First-principles data

compound	case	theory	remark	bond dissociation energy at 0 K [eV]
gas-phase dissociation GeCl3(dmae) → GeCl2(dmae) + Cl	dmae: 2-dimethylaminoethoxo	B2GP-PLYP-D3(BJ)//ωB97X-D3(BJ)	not checked against measurements	3.56
gas-phase dissociation GaBr3(PMe3) → GaBr2(PMe3) + Br	-	PBE0-D3(BJ)//ωB97X-D3(BJ)	not checked against measurements	3.83
gas-phase dissociation Mg(tBu)Cl → MgCl + tBu	-	ωB97M-V//ωB97X-D3(BJ)	not checked against measurements	2.10
gas-phase dissociation NHiPr → MeCH=NH + CH3	parent molecule: isopropylaminyl radical	ωB97M-V//ωB97X-D3(BJ)	not checked against measurements	0.71
the gas-phase dissociation BiOCl → BiCl + O	-	CCSD(T)//ωB97X-D3(BJ)	not checked against measurements	3.51
the gas-phase dissociation CF3SH → CF3S + H	parent molecule: trifluoromethanethiol	ωB97M-V//ωB97X-D3(BJ)	not checked against measurements	3.86
the gas-phase dissociation ZnCl(StBu) → Zn(StBu) + Cl	-	r²SCAN-D4//ωB97X-D3(BJ)	not checked against measurements	4.48
gas-phase dissociation AlMe(iBu) → AlMe + iBu	-	r²SCAN-D4//ωB97X-D3(BJ)	not checked against measurements	1.82
Mo(C6H6)(g) dissociating to Mo(g) and C6H6(g)	-	PBE0-D3(BJ)//ωB97X-D3(BJ)	not checked against measurements	0.94
gas-phase dissociation TiCl3(NHtBu) → TiCl2(NHtBu) + Cl	-	B2GP-PLYP-D3(BJ)//ωB97X-D3(BJ)	not checked against measurements	4.29
unimolecular gas-phase decomposition of IrCl(OH) to IrCl + OH	-	r²SCAN-D4//ωB97X-D3(BJ)	not checked against measurements	3.98
the gas-phase dissociation AlMe(NHtBu) → AlMe + NHtBu	-	PBE0-D3(BJ)//ωB97X-D3(BJ)	not checked against measurements	2.75
gas-phase dissociation GaBr3(py) → GaBr3 + pyridine	py: pyridine	PBE0-D3(BJ)//ωB97X-D3(BJ)	not checked against measurements	1.41
gas-phase dissociation CH2SiMe3 → CH3Si(CH)(CH3)2 + H	parent molecule: trimethylsilylmethyl radical	PBE0-D3(BJ)//ωB97X-D3(BJ)	not checked against measurements	4.29
gas-phase dissociation CF3COMe → CH3C(O)CF2 + F	parent molecule: 1,1,1-trifluoroacetone	CCSD(T)//ωB97X-D3(BJ)	not checked against measurements	5.03
the gas-phase dissociation GeCl3(O2CH) → GeCl3 + O2CH	-	r²SCAN-D4//ωB97X-D3(BJ)	not checked against measurements	3.41